DFT results

CaCuP (space group P63/mmc), on the lattice of SrCuP
functional: DFT (r2SCAN)
density of states within about 0.2 eV of the Fermi energy: 0.097 states/eV per atom

ThSb2 (space group No. 129)
functional: DFT (r2SCAN)
density of states within about 0.2 eV of the Fermi energy: 0.362 states/eV per atom

Cs (space group No. 229)
functional: DFT (r2SCAN)
density of states within about 0.2 eV of the Fermi energy: 1.180 states/eV per atom
Fermi velocity averaged over the Fermi surface: 6.162 10⁵ m/s

NbTaSi2 (space group No. 166), at the lattice parameters of TaMoSi2
functional: DFT (PBE)
density of states within about 0.2 eV of the Fermi energy: 0.621 states/eV per atom
Fermi velocity averaged over the Fermi surface: 5.089 10⁵ m/s

Fe2Ni (space group No. 139)
functional: DFT (PBEsol)
density of states within about 0.2 eV of the Fermi energy: 0.822 states/eV per atom
Fermi velocity averaged over the Fermi surface: 3.556 10⁵ m/s
spin polarization ratio near the Fermi energy: -35.48 %
max. atomic spin moment ms: 2.536 μ_B

Zr2NSe (space group No. 166)
functional: DFT (PBEsol)
density of states within about 0.2 eV of the Fermi energy: 0.433 states/eV per atom
Fermi velocity averaged over the Fermi surface: 4.822 10⁵ m/s

rock-salt LaP
functional: DFT (PBEsol)
remark: doubtful
density of states within about 0.2 eV of the Fermi energy: 0.114 states/eV per atom

ReSnTe4 (space group No. 156)
functional: r²SCAN+rVV10
density of states within about 0.2 eV of the Fermi energy: 0.776 states/eV per atom

RuBNP (space group No. 187)
functional: SCAN
density of states within about 0.2 eV of the Fermi energy: 0.496 states/eV per atom
Fermi velocity averaged over the Fermi surface: 3.301 10⁵ m/s

Al2Sn (space group No. 71)
functional: PBE+SOC
density of states within about 0.2 eV of the Fermi energy: 0.447 states/eV per atom
Fermi velocity averaged over the Fermi surface: 13.95 10⁵ m/s

MoReO6, nanosheet
functional: DFT (PBEsol)
density of states within about 0.2 eV of the Fermi energy: 0.212 states/eV per atom

TiWSi4 (space group No. 12)
functional: DFT (PBE)
density of states within about 0.2 eV of the Fermi energy: 0.312 states/eV per atom